1. Al3P2As in P3m1: PET-OMAD-S (machine-learned potential) ΔEf -0.51 eV/atom
2. MgCdCu2O4 in P4mm: r2SCAN+rVV10 ΔEf -1.16 eV/atom
3. CHf2O6 in C2: DFT (PBEsol) ΔEf -2.59 eV/atom
4. niobium titanium silicide NbTiSi4 in F222: r2SCAN meta-GGA (remark: doubtful: it includes the strain energy of another functional's geometry) ΔEf -0.53 eV/atom